Simulation summary

When one H2 molecule in OSG (SiCOH) with two methyl groups per three Si atoms (modeled as Si27C18O45H54) (at the critical doorway of a single cell, a ring made of 13 Si and 13 O, centred 1.39 Å from the nearest atom in the unperturbed glass structure, closest approach (H–H) of 2.20 Å) is calculated with rev-vdW-DF2 on r²SCAN+rVV10 geometries (remark: not checked against measurements; the glass is a bond-switching model), the activation energy for permeation, from the gas phase to the top of the easiest path through the glass is 0.26 eV and the migration barrier from the lowest-energy site to the highest saddle point on the most favorable path through the glass is 0.42 eV. When one H2 molecule in low-density amorphous SiO2 (bottleneck geometry for a single cell: centre to nearest atom of the empty glass 2.79 Å, ring composition 8 Si and 8 O, shortest guest–glass separation H···O 2.58 Å) is calculated with PBE0-D3(BJ) on r²SCAN+rVV10 geometries (remark: not checked against measurements; the glass is a bond-switching model), the activation energy for permeation, from the gas phase to the top of the easiest path through the glass is -0.08 eV and the migration barrier from the lowest-energy site to the highest saddle point on the most favorable path through the glass is 0.06 eV. We ran r²SCAN on r²SCAN+rVV10 geometries on one H2 molecule in a-SiBCN (8 at.% H, Si28B24N54C8H10 supercell) (bottleneck of one simulation box, ring composition Si5B2N7, nearest atom of the unperturbed glass 1.68 Å from the center, minimum guest–host separation r(H···H) = 1.81 Å) (remark: not checked against measurements; the glass is a bond-switching model; for the intact gas, which may also react with the glass) and found that its activation energy for permeation, from the gas phase to the top of the easiest path through the glass is 0.46 eV and its migration barrier from the lowest-energy site to the highest saddle point on the most favorable path through the glass is 0.52 eV. We ran r²SCAN on r²SCAN+rVV10 geometries on one He atom in glassy AlN (at the diffusion-path bottleneck for a single cell, surrounding ring of 4 Al and 4 N, nearest atom of the undisturbed glass 1.26 Å from the centre, closest gas–glass pair He–Al at 2.00 Å) (remark: not checked against measurements; a learned potential made the glass; bonds of the glass change) and found that its activation energy for permeation, from the gas phase to the top of the easiest path through the glass is 2.70 eV and its migration barrier from the lowest-energy site to the highest saddle point on the most favorable path through the glass is 2.39 eV. We ran rev-vdW-DF2 on r²SCAN+rVV10 geometries on one H2O molecule in hydrogenated amorphous silicon nitride (SiN:H) with 20% H (modelled as Si44N62H26) (at one cell's bottleneck, in a ring of 9 Si and 9 N atoms, centred 1.4 Å from the nearest atom of the undisturbed glass, closest contact H to N 1.49 Å) (remark: not checked against measurements; the glass is a bond-switching model; for the intact gas, which may also react with the glass) and found that its activation energy for permeation, from the gas phase to the top of the easiest path through the glass is 1.08 eV and its migration barrier from the lowest-energy site to the highest saddle point on the most favorable path through the glass is 1.81 eV. When one H2O molecule in amorphous SiO2 with one OH group per six Si atoms (Si36O75H6 model) is calculated with rev-vdW-DF2 on r²SCAN+rVV10 geometries (remark: not checked against measurements; the glass is a bond-switching model; in some cells a lower path may be missing), the median permeation barrier over 5 cells (highest point on the lowest-barrier path through the glass, relative to the free gas) is 0.28 eV and the median diffusion activation energy ED (5 cells, maximum along the most favourable pathway through the glass, measured from the most stable site) is 0.94 eV. When one HCl molecule in a-SiOCN (11 at.% H, Si40O40N18C10H14 supercell) (at one cell's bottleneck, in a ring of 9 Si, 2 C, 4 N and 3 O atoms, centred 1.8 Å from the nearest atom of the undisturbed glass, closest contact H to H 1.91 Å) is calculated with PBE0-D3(BJ) on r²SCAN+rVV10 geometries (remark: not checked against measurements; the glass is a bond-switching model; for the intact gas, which may also react with the glass), the activation energy for permeation, from the gas phase to the top of the easiest path through the glass is 0.96 eV and the migration barrier from the lowest-energy site to the highest saddle point on the most favorable path through the glass is 1.53 eV. We ran r²SCAN on r²SCAN+rVV10 geometries on one He atom in hydrogenated amorphous silicon-carbon alloy (a-SiC:H) with 42 at.% H (model composition Si40C44H60) (at the bottleneck found in one amorphous cell, encircled by 12 Si and 12 C atoms, centered 1.6 Å from the closest unperturbed network atom, He and H making the closest contact at 1.82 Å) (remark: not checked against measurements; the glass is a bond-switching model) and found that its activation energy for permeation, from the gas phase to the top of the easiest path through the glass is 0.67 eV and its migration barrier from the lowest-energy site to the highest saddle point on the most favorable path through the glass is 0.59 eV.